Formula	Symmetry	Case	Method	Result
cementite-type tricobalt carbide	-	-	PBEsol	longest distance from C to its first shell of neighbours 1.955 Å
PbGeCO₆	No. 3	at 7.5 GPa	PBE	longest distance from C to its first shell of neighbours 1.392 Å; change in volume -10.71 %
GeSi3C4	Pmm2	-3% biaxial strain in the (001) plane	r2SCAN+rVV10	longest distance from C to its first shell of neighbours 1.662 Å; strain normal to the (001) plane 0.122 %
carbon dioxide	No. 46	-	PBEsol	longest distance from C to its first shell of neighbours 1.406 Å
HfNb₂CN₂	No. 44	+2.4% uniaxial strain along [010]	PBEsol	longest distance from C to its first shell of neighbours 2.255 Å; mean transverse strain -0.470 %
CrTiCN	No. 8	+2.4% uniaxial strain along [010]	PBE	longest distance from C to its first shell of neighbours 2.148 Å; mean transverse strain -0.517 %
Si₇C₆Ge	No. 44	+0.8% uniaxial strain along [001]	PBE	longest distance from C to its first shell of neighbours 1.988 Å; mean transverse strain -0.227 %
Hf₂CN	No. 5	+1.5% biaxial strain in the (001) plane	PBE	longest distance from C to its first shell of neighbours 2.322 Å; strain normal to the (001) plane -0.837 %
Ti8CN3	C222	+2.4% biaxial strain in the (001) plane	r2SCAN	longest distance from C to its first shell of neighbours 2.101 Å; strain normal to the (001) plane -1.716 %
TaNbC2	Cm	-1.5% uniaxial strain along [100]	PBE	longest distance from C to its first shell of neighbours 2.251 Å; mean transverse strain 0.394 %
GeSiCSn	No. 31	-2% uniaxial strain along [001]	PBEsol	longest distance from C to its first shell of neighbours 1.876 Å; mean transverse strain 0.633 %
Ta₂CS	No. 38	+2.4% biaxial strain in the (001) plane	PBEsol	longest distance from C to its first shell of neighbours 2.295 Å; strain normal to the (001) plane -2.626 %
Zn₆B₂C₃O₃	No. 25	at 3 GPa	PBE	longest distance from C to its first shell of neighbours 2.230 Å; change in volume -3.251 %
SnSi₃CGe₃	No. 8	-1.2% uniaxial strain along [001]	PBE	longest distance from C to its first shell of neighbours 1.914 Å; mean transverse strain 0.249 %
tungsten carbide	No. 63	-	PBEsol	longest distance from C to its first shell of neighbours 2.172 Å
Si₂CGe	No. 31	-0.75% biaxial strain in the (001) plane	PBE	longest distance from C to its first shell of neighbours 2.001 Å; strain normal to the (001) plane 0.572 %
Ti4CN3	Cmmm	+0.8% uniaxial strain along [001]	PBE	longest distance from C to its first shell of neighbours 2.131 Å; mean transverse strain -0.176 %
CHfSiO₆	No. 1	+1% biaxial strain in the (100) plane	PBEsol	longest distance from C to its first shell of neighbours 1.533 Å; strain normal to the (100) plane -0.666 %
Ta₂VC₃	No. 71	-2.4% biaxial strain in the (100) plane	PBEsol	longest distance from C to its first shell of neighbours 2.203 Å; strain normal to the (100) plane 1.546 %
Ge₃C₂	No. 8	-0.75% biaxial strain in the (001) plane	PBE	longest distance from C to its first shell of neighbours 2.209 Å; strain normal to the (001) plane 0.629 %
BC₂N	No. 25	-	PBE	longest distance from C to its first shell of neighbours 1.590 Å
TaNb2CN2	Imm2	+3% biaxial strain in the (001) plane	r2SCAN	longest distance from C to its first shell of neighbours 2.261 Å; strain normal to the (001) plane -2.702 %
GeSi8C3	Cm	-1% uniaxial strain along [001]	PBE	longest distance from C to its first shell of neighbours 2.009 Å
SrNb₂C₂	No. 10	-2% biaxial strain in the (010) plane	r2SCAN	longest distance from C to its first shell of neighbours 2.168 Å; strain normal to the (010) plane 1.200 %